Q: What does DD-PBE0 on HSE06 geometries give for a Mn atom occupying a Mg lattice site in B1 magnesium monoxide (q = +2, S = 3/2, near-Oh symmetry)?
A: The net spin on all the Mg atoms is 0.01 electrons, the net spin on all the Mn atoms is 3.07 electrons and the net spin on all the O atoms is -0.08 electrons.

Task: estimate the result of a collision-limit estimate on ωB97M-V//PBE0-D3(BJ) for the gas-phase reaction Cu(nacnac)(NH3) → Cu(nacnac) + NH3 (nacnac: N,N'-dimethyl-2,4-pentanediiminato) (remark: not checked against measurements).
Answer: log10 of an upper bound on the high-pressure rate constant in s⁻¹ (200 °C) 9.0, log10 of an upper bound on the high-pressure rate constant in s⁻¹ (300 °C) 10.4 and log10 of an upper bound on the high-pressure rate constant in s⁻¹ (400 °C) 11.4

Task: estimate the r2SCAN-D4//ωB97X-D3(BJ) result for the gas-phase DEA channel WCl<sub>5</sub>(thf) + e⁻ → Cl⁻ + WCl<sub>4</sub>(thf) (thf: tetrahydrofuran) (remark: not checked against measurements).
Answer: thermochemical threshold energy at 0 K -0.54 eV

Q: What does HSE06 give for W_Se in free-standing monolayer 2H-MoSe<sub>2</sub> (remark: such values missed their lab check)?
A: The transition level above valence band (+2/+1) is -0.32 eV, the transition level below conduction band (+2/+1) is 2.30 eV, the transition level relative to the vacuum level (+2/+1) is -6.04 eV, the transition level above valence band (+1/0) is 0.69 eV, the transition level below conduction band (+1/0) is 1.29 eV and the transition level relative to the vacuum level (+1/0) is -5.03 eV.